Simulation summary

ilmenite-type potassium metaantimonate, (101̄1) face, thickness t = 4.5 Å
functional: PBEsol+D3
theoretical bandgap: 2.6 eV

CdSiCS in P3m1, trigonal
functional: DFT-HSE06
theoretical bandgap: 1.5 eV